First-principles data

formula  case  method  isotropic ¹⁴N hfcc [MHz]  axial part b of the ¹⁴N hyperfine interaction (A∥ = a_iso + 2b) [MHz]  e²Qq/h (¹⁴N) [MHz]  N↑ − N↓ in the atom's Voronoi cell [electrons]  s-projected spin magnetization within the atom's PAW sphere [electrons]  local p-channel spin population (PAW-sphere projection) [electrons]
wurtzite aluminum nitride  pair made of the Al vacancy and a Zr atom occupying an Al lattice site (V(Al)–Zr(Al)), charge -1, spin 1/2, about C1 symmetry, nucleus: N with 4 Al at 1.89 to 1.90 Å, 2.89 Å from the atom with the most spin, the lower in isotropic coupling's size of 2 such  HSE  4.14  1.97  -0.04  0.033  0.002  0.024